Simulation summary

- Pt<sub>8</sub>Cu<sub>2</sub>Au in C2/m, No. 12: r2SCAN copper electric field gradient (V<sub>zz</sub>) 0.90 ×10²¹ V/m², (V<sub>xx</sub> − V<sub>yy</sub>)/V<sub>zz</sub> at the Cu site 0.56, Cu quadrupolar coupling constant C<sub>Q</sub> (absolute value) 4.81 MHz, frequency of the uppermost Cu NQR line 2.53 MHz
- ScPtSi<sub>3</sub> in Cmmm, No. 65: r2SCAN ρ × λ (worst axis) 51.6 ×10⁻¹⁶ Ω m²
- CaAuZn in Imm2, No. 44: r2SCAN average net Bader charge per Ca atom 1.42 e, average net Bader charge per Au atom -1.30 e, average net Bader charge per Zn atom -0.12 e
- LaMnFeGe2 in I-4m2: r2SCAN distance between the nearest iron and germanium atoms 2.51 Å, distance between the nearest manganese and germanium atoms 2.51 Å, distance between the nearest lanthanum and germanium atoms 3.23 Å